DFT results

hexagonal SiC (4H, P6₃mc) containing 7.6×10²⁰ Mg atoms/cm³ in place of 1.56% of the C atoms, periodic array of neutral dopants, site beside 4 Si (hexagonal), at the undoped r2SCAN lattice, site symmetry m by r2SCAN meta-GGA (remark: not checked against measurements; another form is close in energy, and other methods may prefer it) → average distance from Mg to its nearest neighbors 2.373 angstrom, shortest distance from Mg to an atom in its first coordination shell 2.236 angstrom, maximum nearest-neighbour distance of Mg 2.436 angstrom, distance of Mg from the ideal lattice position 0.71 angstrom, spin magnetic moment per dopant atom 2 μ_B, average first-shell distance around the replaced atom in the undoped lattice 1.886 angstrom